crystal & space group & system & theory & remark & result \\
\hline
α-cristobalite SiO2 (101) with silanol number αOH = 4.9 nm⁻² (single silanols) & - & N atom (in C12H31AlN3; bonded to H, 2 C and Al; donating an H bond to O) of reacted Al(NEt2)3 (turned into C12H31AlN3 (with H from the slab, on O)), at a coverage of 0.61/nm² & PBEsol ΔSCF on r2SCAN+rVV10 geometries & not checked against measurements; other products may be lower & core-level N 1s binding-energy shift (relative to N bonded to 2 C and Al in gaseous Al(NEt2)3) 2.79 eV \\
β-Si3N4 (0001) facet functionalized with NH2 at 6.0/nm² and NH at 6.0/nm² & - & N atom (in C6H23HfN6Ti; bonded to 2 H and Hf; accepting an H bond from N) of the adsorbed product of the step Hf-N-H* + Ti(NMe2)4 → Hf-N-Ti(NMe2)3* + HNMe2 (earlier: HfCl4 binds at N-H and loses Cl as HCl, then NH3 replaces the grafted group's Cl with NH2, releasing HCl (three times)), at a coverage of 0.67/nm² & HSE06 ΔSCF on r2SCAN+rVV10 geometries & not checked against measurements; the product may have lower forms & core-level N 1s binding-energy shift (relative to N bonded to 3 H in gaseous NH3) -4.65 eV \\
cubic diamond (carbon) & - & substitutional nitrogen impurity complexed with a substitutional silicon impurity (N_C–Si_C), charge +1, atom: N with 3 C at 1.54 Å and 1 Si at 1.72 Å, part of the defect & r2SCAN ΔSCF & such values missed their lab check & core-level N 1s binding-energy shift (relative to N on C's site at charge +1) -0.77 eV; initial-state part of the N 1s shift (relative to N on C's site at charge +1) -1.08 eV; final-state (screening) part of the N 1s shift (relative to N on C's site at charge +1) 0.31 eV \\
fluorinated (-111) surface of monoclinic HfO2 with 18.3 F atoms per nm² & - & N atom (bonded to 2 C and Hf, and to Hf of the surface; N-C 1.48 to 1.49 Å, N-Hf 2.35 Å, N-surface Hf 2.16 Å) of intact adsorbed Hf(NMe2)4, at a coverage of 0.76/nm² & PBEsol ΔSCF on r2SCAN+rVV10 geometries & not checked against measurements; the surface is metastable, as it has a lower form; a bond of the surface opens & core-level N 1s binding-energy shift (relative to N bonded to 2 C and Hf in gaseous Hf(NMe2)4) 2.37 eV \\
SiO2-covered Si3N4 & - & N atom (bonded to 1 H at 1.01 Å and 2 Si at 1.71 Å; 0.4 Å into the amorphous Si3N4 from the interface) in a stack & HSE06 ΔSCF & atoms' shifts narrowly missed their lab check; one small model of the interface & core-level N 1s binding-energy shift (relative to the mean line inside the amorphous Si3N4) 0.86 eV \\
a-HfO2 between two TiN(001) contacts (5.2 extra O/nm²) & - & N atom (bonded to 1 C at 1.37 Å, 2 Ti at 2.00 to 2.14 Å and 1 Hf at 2.44 Å; bonded to the added C; 1.2 Å outside the electrode's outer plane) at C on O's site (in the electrode's outer plane) in a stack & PBEsol ΔSCF on r2SCAN geometries & atoms' shifts narrowly missed their lab check; one small model of the interface; the stack has a lower, rebuilt form; includes a wider rearrangement of the stack; atoms move off their sites & core-level N 1s binding-energy shift (relative to the same atom without the defect) 0.48 eV; initial-state part of the N 1s shift (relative to the same atom without the defect) 0.41 eV; final-state (screening) part of the N 1s shift (relative to the same atom without the defect) 0.07 eV \\
clean TiN(100) slab & - & N atom (bonded to N and 2 Ti of the surface) of reacted NF3 (split into N (on N and Ti) and 3 × F (on Ti)), at a coverage of 0.86/nm² & RPBE ΔSCF on r2SCAN+rVV10 geometries & not checked against measurements; other products may be lower & core-level N 1s binding-energy shift (relative to N bonded to 3 F in gaseous NF3, after adding the adsorbate-free surface's work function) -14.24 eV \\
clean (0001) surface of ruthenium & - & N atom (bonded to 2 C and Ta, and to Ru of the surface; one of 3 alike) of intact adsorbed Ta(NMe2)5, at a coverage of 0.99/nm² & r2SCAN ΔSCF on r2SCAN+rVV10 geometries & not checked against measurements; at best metastable, as a reacted form is lower & core-level N 1s binding-energy shift (relative to N bonded to 2 C and Ta in gaseous Ta(NMe2)5, 1.45, 1.45 and 2.04 Å from its heavy neighbours, after adding the adsorbate-free surface's work function) 0.59 eV; initial-state part of the N 1s shift (relative to N bonded to 2 C and Ta in gaseous Ta(NMe2)5, 1.45, 1.45 and 2.04 Å from its heavy neighbours, after adding the adsorbate-free surface's work function) 2.80 eV; final-state (screening) part of the N 1s shift (relative to N bonded to 2 C and Ta in gaseous Ta(NMe2)5, 1.45, 1.45 and 2.04 Å from its heavy neighbours, after adding the adsorbate-free surface's work function) -2.21 eV \\
clean (110) surface of molybdenum & - & N atom (bonded to 3 C, and to Mo of the surface) of intact adsorbed NEt3, at a coverage of 0.89/nm² & r2SCAN ΔSCF on r2SCAN+rVV10 geometries & not checked against measurements & core-level N 1s binding-energy shift (relative to N bonded to 3 C in gaseous NEt3, after adding the adsorbate-free surface's work function) 0.59 eV; initial-state part of the N 1s shift (relative to N bonded to 3 C in gaseous NEt3, after adding the adsorbate-free surface's work function) 3.00 eV; final-state (screening) part of the N 1s shift (relative to N bonded to 3 C in gaseous NEt3, after adding the adsorbate-free surface's work function) -2.41 eV \\
wurtzite gallium nitride & P6_3mc & substitutional boron impurity at the gallium site (B_Ga), charge 0, atom: N with 1 B at 1.66 Å and 3 Ga at 2.00 Å, 1.7 Å from the defect & PBEsol ΔSCF on r2SCAN geometries & such values missed their lab check & core-level N 1s binding-energy shift (relative to the perfect crystal) 0.20 eV \\
Si3N4/GaN system (polar GaN orientations) & - & N atom (bonded to 1 H at 1.01 Å and 2 Si at 1.71 Å; 5.5 Å into the amorphous Si3N4 from the interface at the Ga face (0001) of GaN) in a stack & r2SCAN ΔSCF on HSE06 geometries & atoms' shifts narrowly missed their lab check; one small model of the interface; includes this model's interface dipole & core-level N 1s binding-energy shift (relative to the mean line inside the GaN) 0.12 eV \\
clean NiAl(110) slab & - & N atom (bonded to 2 C and Si, and to Al of the surface) of intact adsorbed SiH3(NMe2), at a coverage of 1.08/nm² & r2SCAN ΔSCF on r2SCAN+rVV10 geometries & not checked against measurements & core-level N 1s binding-energy shift (relative to N bonded to 2 C and Si in gaseous SiH3(NMe2), after adding the adsorbate-free surface's work function) -0.25 eV; initial-state part of the N 1s shift (relative to N bonded to 2 C and Si in gaseous SiH3(NMe2), after adding the adsorbate-free surface's work function) 2.39 eV; final-state (screening) part of the N 1s shift (relative to N bonded to 2 C and Si in gaseous SiH3(NMe2), after adding the adsorbate-free surface's work function) -2.64 eV \\
InGaZnO4 (amorphous, bare surface) & - & N atom (bonded to 2 C and Zr, and to In of the surface) of intact adsorbed Zr(NMe2)4, at a coverage of 0.86/nm² & r2SCAN ΔSCF on r2SCAN+rVV10 geometries & not checked against measurements; one small patch, and a learned potential made the glass; partly dissociated, with a bond stretched by over 18% & core-level N 1s binding-energy shift (relative to N bonded to 2 C and Zr in gaseous Zr(NMe2)4) 0.97 eV; initial-state part of the N 1s shift (relative to N bonded to 2 C and Zr in gaseous Zr(NMe2)4) 2.07 eV; final-state (screening) part of the N 1s shift (relative to N bonded to 2 C and Zr in gaseous Zr(NMe2)4) -1.10 eV \\
cubic boron nitride & - & substitutional carbon impurity at the nitrogen site complexed with a missing nitrogen atom (C_N–V_N), charge +2, atom: N with 4 B at 1.47 to 1.64 Å, 2.5 Å from the defect & HSE06 ΔSCF on r2SCAN geometries & such values missed their lab check & core-level N 1s binding-energy shift (relative to the perfect crystal) 1.71 eV \\
wurtzite AlN & P63mc & Ir on Al's site, charge +2, atom: N with 1 Ir at 1.93 Å and 3 Al at 1.95 Å, 1.9 Å from the defect & PBEsol ΔSCF on r2SCAN geometries & such values missed their lab check & core-level N 1s binding-energy shift (relative to the perfect crystal) 2.06 eV \\
amorphous Al2O3 with a surface fluorine density of 7.2 nm⁻² & - & N atom (bonded to 2 H and C, and to Al of the surface) of intact adsorbed aniline, at a coverage of 0.90/nm² & HSE06 ΔSCF on r2SCAN+rVV10 geometries & not checked against measurements; one small patch, and a learned potential made the glass; the surface is metastable, as it has a lower form; a bond of the surface opens & core-level N 1s binding-energy shift (relative to N bonded to 2 H and C in gaseous aniline) 2.04 eV \\
Si3N4/Al0.25Ga0.75N system (polar Al0.25Ga0.75N orientations) & - & N atom (bonded to 2 Si at 1.64 to 1.65 Å with an angle of 151°; 3.8 Å from the defect's centre; 1.7 Å into the amorphous Si3N4 from the interface at the N face (000-1) of Al0.25Ga0.75N) at an N vacancy (charge -1; 1.4 Å into the amorphous Si3N4 from the interface at the N face (000-1) of Al0.25Ga0.75N) in a stack & HSE06 ΔSCF & atoms' shifts narrowly missed their lab check; one small model of the interface & core-level N 1s binding-energy shift (relative to the same atom without the defect) -2.55 eV \\
clean (111) surface of rhodium & - & N atom (in C2H6NSi; bonded to 2 C and Si) of reacted SiH3(NMe2) (split into C2H6NSi (on Rh) and 3 × H (on Rh)), at a coverage of 1.01/nm² & r2SCAN ΔSCF on r2SCAN+rVV10 geometries & not checked against measurements; other products may be lower & core-level N 1s binding-energy shift (relative to N bonded to 2 C and Si in gaseous SiH3(NMe2), after adding the adsorbate-free surface's work function) -0.90 eV; initial-state part of the N 1s shift (relative to N bonded to 2 C and Si in gaseous SiH3(NMe2), after adding the adsorbate-free surface's work function) 1.54 eV; final-state (screening) part of the N 1s shift (relative to N bonded to 2 C and Si in gaseous SiH3(NMe2), after adding the adsorbate-free surface's work function) -2.44 eV \\
Ir(111) surface with a 1/4 ML (2×2) oxygen overlayer in fcc hollow sites & - & N atom (in N2; bonded to N, and to Ir of the surface) of reacted N2O (split into N2 (on Ir) and O (on Ir)), at a coverage of 0.98/nm² & RPBE ΔSCF on r2SCAN+rVV10 geometries & not checked against measurements; other products may be lower & core-level N 1s binding-energy shift (relative to N bonded to N in gaseous N2O, after adding the adsorbate-free surface's work function) -2.42 eV \\
4H-silicon carbide & - & substitutional fluorine impurity at the carbon site complexed with a substitutional nitrogen impurity at the carbon site (F_C–N_C), 4H polytype, charge 0, on the C site with 4 Si at 1.89 Å and the C site with 4 Si at 1.88 to 1.90 Å, atom: N with 3 Si at 1.74 to 1.80 Å and 1 F at 2.25 Å, part of the defect & HSE06 ΔSCF on r2SCAN geometries & such values missed their lab check & core-level N 1s binding-energy shift (relative to N on C's site at charge +1) -2.30 eV \\
OH/H-terminated Si(100)-(2×1) (one of each per dimer, all OH on the same side of the dimer row) & - & N atom (in a molecule with no bond to the surface; bonded to 2 H and C; accepting an H bond from O, donating an H bond to O) of intact adsorbed aniline, at a coverage of 0.85/nm² & r2SCAN ΔSCF on r2SCAN+rVV10 geometries & not checked against measurements & core-level N 1s binding-energy shift (relative to N bonded to 2 H and C in gaseous aniline) -0.93 eV; initial-state part of the N 1s shift (relative to N bonded to 2 H and C in gaseous aniline) 0.43 eV; final-state (screening) part of the N 1s shift (relative to N bonded to 2 H and C in gaseous aniline) -1.36 eV \\